Simulation summary

HSE06 hybrid DFT gives ScIn3BN5 [R3m] a lowest optical phonon at the zone centre (negative if imaginary) of -330.5 cm⁻¹.